Simulation summary

Calculations on SiGe7 (space group P-4m2) (-1% uniaxial strain along [110]) with r²SCAN yield a theoretical band-gap energy of 0.4 eV.
With GGA-PBEsol, we obtain for NaO3 (space group P2_1) (remark: without LO-TO splitting) a highest phonon wavenumber at q = 0 (without LO–TO splitting) of 1066 cm^-1.
With r²SCAN+SOC, we obtain for Mg2LaCu2 (space group I4/mmm) (on the lattice of Mg2LaPt2) a mean density of states in a window of roughly ±0.2 eV centred on E_F of 0.611 states/eV per atom.
Calculations on In2AlGaN3Sb (space group Cm) (fixed In2AlGaN3As cell) with GGA-PBEsol yield a mean density of states in a window of roughly ±0.2 eV centred on E_F of 0.200 states/eV per atom.
With r²SCAN+SOC, we obtain for Hf2MoAu (space group P4/mmm) a mean density of states in a window of roughly ±0.2 eV centred on E_F of 0.740 states/eV per atom and a mean Fermi speed of 4.078 10⁵ m/s.
With MACE-MPA-0 (machine-learned potential), we obtain for Ga7PBi6 (space group I-4m2) an enthalpy of formation of 0.0 eV/atom.
Calculations on NiCo2Sn2 (space group P3m1) with PET-OMat-S (machine-learned potential) yield an enthalpy of formation of 0.0 eV/atom.
With HSE, we obtain for KH2SI (space group Pmma) a CBM effective mass of 0.41 m₀.
Calculations on Ag2SiS3 (space group Cc) (uniaxially strained by -3% along [010]) with GGA-PBEsol yield an average volume per atom of 20 Å3/atom.
Calculations on Hf3Se5Te (space group R3) with rVV10 (remark: doubtful: the gap is so narrow that the bands may be inverted) yield a m_h* (harmonic average over directions) of 0.234 m₀.
With B3PW91, we obtain for BaTiF6 (space group R-3m) (uniaxially strained by +1.2% along [11-20]) a theoretical band-gap energy of 6.9 eV.
Calculations on B20 PtAl (space group P2_13) (under biaxial strain of +1.6% in the (111) plane) with HSE yield a lowest ω_opt(Γ) (< 0 if imaginary) of 89.38 cm^-1.